Computed values

With PBEsol, we obtain for BaMg2AgSi (#107) a volume of 24.4 Å3/atom. Calculations on Mg5CdTeS2Se3 (#25) with PBEsol+D3(BJ) yield a volume of 19.8 Å3/atom. Calculations on ordered Ge0.4Si0.6 (#74) with PET-OMAD-S (machine-learned potential) yield a volume of 21.0 Å3/atom. Calculations on BaAlCu2 (R3m) with PBEsol yield a volume of 22.5 Å3/atom. Calculations on AlRhH6 (R-3m) with revTPSS yield a volume of 6.7 Å3/atom. Calculations on Mg8SeSTe6 (Pm) (+1% uniaxial strain along [010]) with HSE06 yield a volume of 31.3 Å3/atom. Calculations on BaAsF (#63) (ε_biax = -1% in the (001) plane) with HSE06 yield a volume of 23.9 Å3/atom. With LDA, we obtain for ordered Ba0.5Sr0.5MoO4 (#6) (ε_biax = +1.6% in the (100) plane) a volume of 15.2 Å3/atom.